Simulation summary

According to RPBE//rev-vdW-DF2, the reaction AlH3(N(CH3)3)* → AlH3* + N(CH3)3* on Al-terminated Al3Ta(110) precovered with 7.2 Br per nm² (supercell area of 1.4 nm²) (remark: the layer has a lower arrangement that the search missed; the surface itself rearranges; may include a further rebuilding of the surface; the saddle is mainly another motion than the bond's breaking) has an energy of the transition state relative to the gas-phase reactant of 0.75 eV.
At the RPBE + transition-state theory with a kT/h prefactor level, a regular Si-O bond near the interface of SiO2 on Si0.5Ge0.5(001) strained to Si (0.8 Å into the amorphous SiO2 from interface 1, total charge 0, reaction: Si-O + H2 → Si-H + H-O) (remark: one path at one site in one model; not checked against measurements) shows a log10 of the zero-point-corrected forward rate per second (at 125 °C) of -27.0, a log10 of the zero-point-corrected forward rate per second (at 400 °C) of -10.5, a log10 of the zero-point-corrected reverse rate per second (at 125 °C) of 6.2 and a log10 of the zero-point-corrected reverse rate per second (at 400 °C) of 9.2.
At the r2SCAN+rVV10//rev-vdW-DF2 level, the reaction AlH(dmap)* → Al(dmap)* + H* on Al/Cu-terminated θ-CuAl2(101) (dmap: 1-dimethylamino-2-propoxide) (remark: the same calculation in rev-vdW-DF2 missed its lab check) shows an activation barrier from the adsorbed reactant of 0.35 eV.
At the r2SCAN level, CdTe (space group F-43m) (in biaxial tension in (111), equal strains in the plane, free along its normal) shows a stiffness of the softest long-wavelength acoustic wave (at 10% biaxial strain) of 6.6 GPa and a stiffness of the softest long-wavelength acoustic wave (at 14% biaxial strain) of 3.0 GPa.
At the rev-vdW-DF2 level, O3* → O2* + O* on Ru(10-15) with 2.4 Me-amd per nm² (1.69 nm² cell, Me-amd: N,N'-dimethylacetamidinate) (remark: this method missed its lab check on clean surfaces' barriers; no saddle, as the path falls straight to the products; a reactant or product has no intact minimum) shows an energy of the proposed path's top relative to the gas-phase reactant of -3.72 eV.
At the G0W0@ωB97X-D3(BJ)//ωB97X-D3(BJ) level, gaseous NiF(dmamp) (name: (1-dimethylamino-2-methyl-2-propoxo)fluoronickel) (remark: not checked against measurements) shows a binding energy of occupied level 37 (counted from the highest, with levels of like energy grouped) of 17.2 eV, a binding energy of occupied level 38 (counted from the highest, with levels of like energy grouped) of 18.4 eV, a binding energy of occupied level 39 (counted from the highest, with levels of like energy grouped) of 18.5 eV, a binding energy of occupied level 40 (counted from the highest, with levels of like energy grouped) of 20.7 eV, a binding energy of occupied level 41 (counted from the highest, with levels of like energy grouped) of 22.5 eV and a binding energy of occupied level 42 (counted from the highest, with levels of like energy grouped) of 23.2 eV.
According to HSE06, As on Ga's site with added H near the interface of Al2O3 on cation-terminated In0.5Ga0.5As(001) (depth 9.3 Å in In0.5Ga0.5As from interface 2, between its lower cation-terminated (001) face and Al2O3) (remark: one site in one model; this method missed its lab check) has an isotropic As-75 hyperfine coupling of the atom with the most spin (charge state 0) of 224.6 MHz.
At the r2SCAN on HSE06 geometries level, Cu on a lattice site (Cu_Ge) in diamond-cubic germanium (space group Fd-3m, No. 227) (at the measured lattice, charge -2, spin 1/2, about Cs symmetry, nucleus: Ge with 4 Ge at 2.44 to 2.46 Å, 6.0 Å from the atom with the most spin) (remark: probably depends on the cell's size; sensitive to the k-mesh; the isotropic part lacks core polarization) shows an isotropic ⁷³Ge hyperfine coupling a of -6.10 MHz and an axial ⁷³Ge hyperfine coupling b (A∥ = a + 2b) of -1.13 MHz.